Calculated properties

[r2SCAN with HSE06 band edges] rhombohedral BiAlO3, Pb_Bi defect, growth conditions giving the lowest defect formation energy (remark: further charges may be stable): formation energy in the +1 charge state with the Fermi level at the valence band maximum = -0.18 eV
[r2SCAN with HSE06 band edges] titanium orthosilicate (TiSiO4) [#216], Nb_Ti defect, growth conditions giving the lowest defect formation energy (remark: further charges may be stable): formation energy in the +1 charge state with the Fermi level at the valence band maximum = -2.97 eV, formation energy in the 0 charge state with the Fermi level at the valence band maximum = 1.63 eV, formation energy in the -1 charge state with the Fermi level at the valence band maximum = 7.74 eV
[r2SCAN with HSE06 band edges] BaSiN2 [#64], N_i defect, growth conditions giving the lowest defect formation energy: formation energy in the +1 charge state with the Fermi level at the valence band maximum = 2.67 eV
[r2SCAN with HSE06 band edges] monoclinic strontium metaniobate, F_O defect, 4e position (0.25, 0.14, 0.37), grown under conditions most conducive to this defect (remark: further charges may be stable): formation energy in the 0 charge state with the Fermi level at the valence band maximum = 0.43 eV